DFT results

crystal & space group & theory & distance to the next valence band [eV] \\
\hline
C13H22B2N2Zn & P-1 & r2SCAN+rVV10 & 0.01 \\
AcYNa2Se4 & P2/m & r2SCAN+rVV10 & 0.01 \\
PaY2NaS6 & R3 & r2SCAN+rVV10 & 0.00 \\
ordered Na0.5Li0.5Cl & P4/mmm & r2SCAN & 0.00 \\